* Na2Ba9Sn3O4 in Cmmm, (021) surface: r2SCAN meta-GGA ΔE_ads of undissociated NH3 at the r²SCAN level -0.76 eV
* LiFeVO4 in Imma: r2SCAN+U mean atomic volume 10 Å³ per atom
* BiVO4 in Pbcn: r2SCAN meta-GGA net magnetic moment μ 0.0 μ_B/atom
* Cu2Se in P4212: HSE06 hybrid DFT theoretical smallest direct gap 0.37 eV; vs measured: Cu2Se (α, Fm-3m): band gap = 1.25 eV